Simulation summary

Calculations on YCu3Te3 [R-3] with r2SCAN yield a stiffness coefficient c11 of 95.7 GPa, a stiffness coefficient c12 of 33.1 GPa, a stiffness coefficient c13 of 29.4 GPa, a stiffness coefficient c33 of 90.6 GPa, a stiffness coefficient c44 of 5.1 GPa and a stiffness coefficient c14 of 1.0 GPa.
With r2SCAN+rVV10, we obtain for RhSbS4 [C2/m] a stiffness coefficient c46 of -8.4 GPa.